Neutral O in an interstitial position (O_i) in trigonal BaLaPd2As2 (P-3m1, No. 164) (24 atoms per supercell, pure elements as reference) was studied in BEEF-vdW (remark: doubtful: it includes the strain energy of another functional's geometry), where its formation enthalpy equals -2.46 eV. Within PBEsol, tetragonal KNa2NiO2 (I4/mmm, No. 139) is found to have a magnetization M of 0.17 Bohr magnetons per atom.